Calculated properties

1. the aqueous cleavage of the Sc-O bond of Sc(OH)F(H2O)-OSc(OH)2(H2O) (a cluster model of Sc2O3) by H2O2 (keeping its O-O bond), 3 further explicit waters, etchant at 1 mol/L, an alternative to the lowest path found, a path on which the metal first binds the new group: ωB97M-V/C-PCM//B3LYP-D4 (remark: this method missed its lab check; a structure keeps a stray imaginary mode; the metal has fewer neighbors than in many solids, so may react far more easily than its film; the metal may hold too few waters; ωB97M-V's barriers on metals are below measured ones; forms with a further bridge, which can be much lower, were left out) ΔG‡ at 25 °C (maximum rise in G from the reactants or any prior minimum) 50.3 kJ mol⁻¹
2. rutile SnO2 [P42/mnm], Cr on Sn's site, charge -1, spin 3/2, about D2h symmetry, nucleus: Sn with 6 O at 2.04 to 2.09 Å, 3.68 Å from the atom with the most spin, mean of 4 alike: HSE (remark: the isotropic part lacks core polarization) smallest-magnitude ¹¹⁹Sn A-tensor principal component -17.6 MHz, intermediate-magnitude principal value of the ¹¹⁹Sn hyperfine tensor -18.0 MHz, largest-magnitude ¹¹⁹Sn A-tensor principal component -21.0 MHz